- tetragonal scheelite NaO<sub>4</sub>I, -3% equibiaxial strain in (001): PBE (remark: doubtful) hole eff. mass (directional harmonic avg.) 5.187 mₑ
- In2S3, sheet: LDA hole eff. mass (directional harmonic avg.) 0.507 mₑ